Calculated properties

At the HSE06-D3//r2SCAN+rVV10 level, AlMe3 adsorbed on α-cristobalite SiO2(101) with 4.9 Si-H per nm² (intact molecule, surface coverage 0.61 nm^-2) (remark: not checked against measurements) shows an adsorption energy referenced to half a gas-phase Al2Me6 dimer of -0.11 eV. At the HSE06 on r2SCAN geometries level, an O atom (bonded to 2 Ga and 1 Zn; 3.16 Å from the defect) at interstitial H (charge -1; as H on metal; nearest metals Zn at 1.7 Å, Zn at 1.8 Å, In at 3.1 Å, In at 3.4 Å and Zn at 3.7 Å) in low-density amorphous InGaZnO₄ (5.24 g/cm³) (remark: such values missed their lab check; a learned potential made the glass; the structure isn't a minimum in HSE06; usually not the lowest form at this charge; includes a lasting rearrangement of the glass) shows a NQCC C_Q for ¹⁷O of 5.23 MHz.